{"compound": "Mg2Pd(101) surface", "space_group": "I4/mcm, No. 140", "system": "thickness t = 4.2 Å", "method": "DFT (PBEsol)", "computed band gap [eV]": 0.00}
{"compound": "RuNiCu8Al2", "space_group": "P3m1, No. 156", "method": "DFT (r2SCAN)", "lattice constant a [Å]": 4.078, "lattice constant c [Å]": 9.980}